Simulation summary

Formula, Space group, Theory, Result
triclinic C₂H₆TeSBr₄, P-1, r2SCAN with spin–orbit coupling, SOC-induced valence-band spin splitting 0.00 meV; spin-splitting parameter α of the valence band 0.00 eV Å; conduction-band spin splitting Δc 0.00 meV; conduction-band spin-splitting coefficient α 0.00 eV Å
monoclinic CuAlGe₂S₆, C2/c, r²SCAN, mean atoms-in-molecules (AIM) charge on Cu 0.59 e; mean atoms-in-molecules (AIM) charge on Al 2.34 e; mean atoms-in-molecules (AIM) charge on Ge 1.41 e; mean atoms-in-molecules (AIM) charge on S -0.96 e
tetragonal Pd₂AgAu₃, P4/mmm, r²SCAN, formation energy -0.10 eV/atom
monoclinic Tm₂Al₃Si₂, C2/m, r²SCAN, bulk resistivity times mean free path along the axis where the product is largest 21.7 ×10⁻¹⁶ Ω m²
tetragonal Ni₉Zn₂Sb, P4/mmm, r²SCAN, formation energy -0.11 eV/atom
cubic LiCu₂Ge, Fm-3m, r²SCAN, minimum Cu–Ge interatomic distance 2.53 Å; minimum Li–Cu interatomic distance 2.53 Å
rhombohedral Ca₂AgN, R3m, r²SCAN, interband absorption onset energy 0.32 eV; solar absorptance at zero transmittance 51 %; visible light transmission (VLT) through a 10 nm film 45 %; hyperbolic bandwidth 0.51 eV; avg. Im ε_inter for λ from 800 to 2500 nm 25
tetragonal LaRhAuGa₂, P4/nmm, r²SCAN, ⟨V_Bader⟩(La) 21.9 Å^3; ⟨V_Bader⟩(Rh) 22.7 Å^3; ⟨V_Bader⟩(Au) 23.6 Å^3; ⟨V_Bader⟩(Ga) 15.7 Å^3
Y3NiAl2, Pnma, r²SCAN, mean atoms-in-molecules (AIM) charge on Y 1.46 e; mean atoms-in-molecules (AIM) charge on Ni -2.04 e; mean atoms-in-molecules (AIM) charge on Al -1.17 e
monoclinic La₆Ir₃Sn, P2₁/m, r²SCAN, mean atoms-in-molecules (AIM) charge on La 1.29 e; mean atoms-in-molecules (AIM) charge on Ir -2.01 e; mean atoms-in-molecules (AIM) charge on Sn -1.71 e
tetragonal AuIn₂Se₄, I-4, r2SCAN+rVV10, Drude plasma frequency 2.32 eV; root mean square (RMS) electron velocity on the Fermi surface 2.71 ×10⁵ m/s; λ × ρ0 26.2 ×10⁻¹⁶ Ω m²; smallest intraband plasma frequency 2.31 eV; largest principal plasma frequency 2.35 eV; electrical resistivity times electron mean free path (ρ·λ) for transport along the best axis 24.8 ×10⁻¹⁶ Ω m²
monoclinic KTcBrCl₆, C2, r2SCAN+rVV10, net spin moment 0.00 Bohr magnetons per atom